Task: estimate the ωB97M-V//ωB97X-D3(BJ) result for the silylation channel of the gas-phase Ga(CH3)3 + SiH2Cl2 reaction leading to Ga(SiHCl2)(CH3)2 + CH4 (remark: not checked against measurements).
Answer: Gibbs free energy of reaction at 200 °C and 1 bar -21.6 kJ/mol, Gibbs free energy of reaction at 300 °C and 1 bar -19.7 kJ/mol and Gibbs free energy of reaction at 400 °C and 1 bar -17.6 kJ/mol

Q: What does r²SCAN on HSE06 geometries give for a niobium–vacancy defect pair (Nb_Hf–V_O) in baddeleyite-type HfO2 (charge -3, spin 1, on the O site with 3 Hf at a mean 2.08 Å, about C1 symmetry) (remark: the ground state is unsure)?
A: The net unpaired spin on all hafnium atoms combined is 0.24 electrons, the net unpaired spin on all niobium atoms combined is 1.43 electrons and the net unpaired spin on all oxygen atoms combined is 0.33 electrons.